Simulation summary

MnP-type NiSi [Pnma], -3% biaxial strain in the (001) plane by GGA-PBE => DOS within ~0.2 eV of EF 0.312 states/eV per atom, direction-averaged in-plane stress σip (positive for tension) -9.238 GPa
Ce2Li3Ag [R-3m] by GGA-PBEsol => DOS within ~0.2 eV of EF 2.552 states/eV per atom, spin polarisation in the vicinity of the Fermi level 45.62 %, largest local magnetic moment (spin contribution) 0.837 Bohr magnetons
FeB-type SiTi [Pnma, no. 62] by optB88-vdW => DOS within ~0.2 eV of EF 0.320 states/eV per atom
Pb2FeNbO6 [P4/mmm] by DFT-LDA => DOS within ~0.2 eV of EF 0.329 states/eV per atom, spin polarisation in the vicinity of the Fermi level -55.76 %, largest local magnetic moment (spin contribution) 2.398 Bohr magnetons [measured: PbFe0.5Nb0.5O3 (alloy, rhombohedral perovskite, R3): ordered moment 0.8 μB (polycrystal, for Fe, 77 K, neutron diffraction)]
FeMnTi₂ [P4/mmm, no. 123], (001) plane strained biaxially by +0.75% by LDA (VWN) => DOS within ~0.2 eV of EF 0.813 states/eV per atom, Fermi velocity averaged over the Fermi surface 3.200 10⁵ m/s, spin polarisation in the vicinity of the Fermi level -17.42 %, largest local magnetic moment (spin contribution) 0.398 Bohr magnetons
O₆PbSnSr₂ [P4/mmm, no. 123], at p = 6 GPa by GGA-PBE (remark: doubtful) => DOS within ~0.2 eV of EF 0.015 states/eV per atom
bcc Ru by r²SCAN => DOS within ~0.2 eV of EF 1.841 states/eV per atom, Fermi velocity averaged over the Fermi surface 3.913 10⁵ m/s
AsBrV [P3m1, no. 156], uniaxially strained by +1% along [11̄00] by PBE+D3(BJ) => DOS within ~0.2 eV of EF 0.714 states/eV per atom, Fermi velocity averaged over the Fermi surface 2.098 10⁵ m/s, spin polarisation in the vicinity of the Fermi level 25.61 %, largest local magnetic moment (spin contribution) 0.723 Bohr magnetons, energy relative to the unstrained structure 0.383 meV atom⁻¹, σ (uniaxial, tension positive) 0.709 GPa